Computed values

We ran r2SCAN on tetragonal Sc4Ru intermetallic (I4/m) (remark: without LO-TO splitting) and found that its top zone-centre optical mode is 264 1/cm.

When tetragonal magnesium yttrium lanthanum oxide MgYLa2O (P4/mmm) is calculated with PBEsol (remark: without LO-TO splitting), the top zone-centre optical mode is 389 1/cm.

We ran PBEsol on tetragonal BaAuIn3 intermetallic (I4mm) (-1% equibiaxial strain in (110)) (remark: without LO-TO splitting) and found that its top zone-centre optical mode is 157 1/cm.

When monoclinic GaSb3SeTe5 (Pm) is calculated with r2SCAN+D3(BJ) (remark: without LO-TO splitting), the top zone-centre optical mode is 188 1/cm.

When monoclinic vanadium lead iodide VPb2I6 (C2/m) is calculated with r2SCAN+rVV10 (remark: doubtful; without LO-TO splitting), the top zone-centre optical mode is 187 1/cm.

When RhCu2Mg3 (P4/mmm) is calculated with HSE06 (remark: without LO-TO splitting), the top zone-centre optical mode is 317 1/cm.

We ran HSEsol on orthorhombic potassium bismuth selenide K3BiSe4 (Cmmm) (remark: without LO-TO splitting) and found that its top zone-centre optical mode is 191 1/cm.

We ran PBEsol on cubic lithium platinum hydride Li2PtH6 (Fm-3m) (biaxially strained by +3.6% in the (001) plane, cell otherwise fixed) (remark: without LO-TO splitting) and found that its top zone-centre optical mode is 2124 1/cm.